| crystal | space group | functional | remark | energy relative to the P4/mmm phase [meV per atom] |
|---|---|---|---|---|
| CaPbSn2O6 | Fm-3m, no. 225 | DFT-PBEsol | - | 3.51 |
| ThPb | I41/amd, no. 141 | WC | doubtful: it includes the strain energy of another functional's geometry | 52.22 |
| CoNi | Pm-3m, no. 221 | PET-OMat-S (machine-learned potential) | - | 150.1 |